Computed values

According to rev-vdW-DF2, decomposition of adsorbed CCHCO to adsorbed CHC and adsorbed CO on the Ru(10-15) surface has a d(C–C) at the saddle point for the bond being cleaved of 1.77 Å, a magnitude of the imaginary vibrational wavenumber at the saddle point, slab kept rigid of 375 cm^-1, a q_Bader(ads) at the TS of -0.96 e and a ΔZPE‡ (forward) of -0.06 eV.